Simulation summary

formula  symmetry  case  functional  lowest q = 0 optical phonon frequency ν_opt (minus sign if imaginary) [cm^-1]
InSc₂BN₄  Cm, No. 8  (010) in-plane biaxial strain of +1.5%, no out-of-plane cell relaxation  DFT (PBEsol)  -431.8